Computed values

[PBE+D3(BJ)] 1T-PtSe2 (P-3m1), sheet, 2 layers: electron affinity = 4.60 eV
[GGA-PBEsol] Na4ZrSnSe6 (P1): volume = 24.5 Å³/atom
[GGA-PBEsol] B82-Zr₂Al(112̄0) (P6₃/mmc), 4.9 Å film: surface energy = 1.81 J/m2
[r2SCAN+rVV10] η-TiNi₃(0001) (P6₃/mmc), 14.6 Å film: work function = 5.17 eV
[r²SCAN] ZrGeTe₄(110) (Cmc2₁), 7.7 Å film: calculated smallest direct gap = 0.749 eV
[SevenNet-0 (machine-learned potential)] Li₃AgC₂O₆ (P1) (remark: doubtful: the cell and its end members may not have kept one structure): energy of mixing from Ag2CO3 and Li2CO3 in the P21/m structure = 17.14 meV/atom
[PBE+D3(BJ)] K₅Sr₂As₃ (I4/mmm): volume = 34.9 Å³/atom
[MACE-MPA-0 (machine-learned potential)] BeNi₃Al₂(010) (Cmmm), 18.0 Å film: surface energy = 1.54 J/m2
[PBE+D3(BJ)] 3R-TaS₂ (R3m), 2D form, 1 layer: density of states within about 0.2 eV of the Fermi level = 0.746 states/eV per atom
[GGA-PBEsol] tetragonal perovskite SrHfO₃(100), 8.7 Å film: calculated band gap = 3.67 eV [measured: bulk SrHfO3 (cubic perovskite, Pm-3m): band gap = 6.1 eV]
[revPBE+D3(BJ)] Pb₂CSe₂ (I4̄m2), N incorporated on the C sublattice, 1 in 5 (remark: doubtful: it includes the strain energy of another functional's geometry): substitution energy = -1.12 eV
[r²SCAN] GeBi₂Te₄ (R3m), 2D form, 1 layer (remark: doubtful: it includes the strain energy of another functional's geometry): formation energy = -0.16 eV/atom
[DFT-LDA] minrecordite (CaZnC₂O₆) (remark: doubtful: it includes the strain energy of another functional's geometry): formation energy = -2.13 eV/atom
[GGA-PBEsol] Mg₃ZnCd₂Te₆(010) (Cm), 20.4 Å film: ionization potential = 5.51 eV
[GGA-PBE] TaW (Cmmm), (010) surface, 9.2 Å film: mean distance to the nearest neighbour = 2.746 Å, distance between the film's outermost nuclei = 6.970 Å, shortest distance between two atoms = 2.698 Å
[PBE+D3(BJ)] Pt4S2Se3Te3 (P3m1), As substituting for Te (site 2 of 3), 1 in 9: density of states within about 0.4 eV of the Fermi level = 0.299 states/eV per atom
[GGA-PBE] BaLu₂Zr (P6̄m2) (remark: doubtful: it includes the strain energy of another functional's geometry): formation energy = 0.22 eV/atom
[r²SCAN] chalcopyrite ZnGeAs₂, neutral Zn vacancy, 32-atom cell, from the pure elements (remark: doubtful: it includes the strain energy of another functional's geometry): formation energy = 2.46 eV
[GGA-PBEsol] Fe₃Co₃NiPd₂(101̄0) (P31m), 15.4 Å film (remark: doubtful): surface energy = 2.20 J/m2
[GGA-PBE] M'-YTaO₄(010), 16.3 Å film (remark: doubtful: it includes the strain energy of another functional's geometry): surface energy = 0.59 J/m2
[GGA-PBEsol] ZrPtSi(001) (Pnma), 7.5 Å film: work function = 3.96 eV
[PBE+D3(BJ)] SnGeSe4 (P2/m): lattice constant a = 5.919 Å, lattice constant b = 3.722 Å, lattice constant c = 6.466 Å, density = 5.913 g/cm³, mean distance to the nearest neighbour = 2.620 Å, β of the conventional cell = 90.04 °
[GGA-PBE] OsRuAl₄(100) (C2/m), 4.2 Å film: work function = 3.42 eV
[optB88-vdW] MnFe₂NiB₂ (Fmm2), Cu incorporated on the Mn sublattice, 1 in 6 (remark: doubtful: it includes the strain energy of another functional's geometry): substitution energy = 1.07 eV